Within DFT (PBEsol), the band of the O-H stretch of hydrogen-bonded OH bonded to Si (the lower in wavenumber of 2 such; one mode per cell) at the reacting site before the step O-H* + O-MoCl4* → (O)2MoCl3* + HCl (earlier: MoCl5 binds at O-H and loses Cl as HCl) on a-SiO₂ with 4.1 surface OH sites per nm² (1.5 nm² surface cell) (remark: such values missed their lab check in r2SCAN+rVV10; one small patch, and a learned potential made the glass) is found to have a wave number (harmonic) of 3339 cm⁻¹.